compound  space group  method  B0 [GPa]
tetragonal SrPdSn₂Si  I4mm  r²SCAN  72
K2Ag2GeSe4  Fddd  r²SCAN+rVV10  27
C10H15ClN4O2S  P-1  r²SCAN+rVV10  14
rhombohedral Nb₃Mo₃SnSi  R3  r²SCAN  213
monoclinic YCuZn  C2/m  r²SCAN  82
rhombohedral La₂Zn₁₅Al₂  R-3m  r²SCAN  88
YSc3S6  P21/m  r²SCAN  82
tetragonal YSc₂AlN  P4/mmm  r²SCAN  106
rhombohedral MgGa₂Se₂S₂  R-3m  r²SCAN+rVV10  39
ZrRh2Pd  P4/mmm  r²SCAN  215
Ti4Ta2NbMo2  P-1  r²SCAN  165
Zr3Mn2In3  P-62m  r²SCAN  92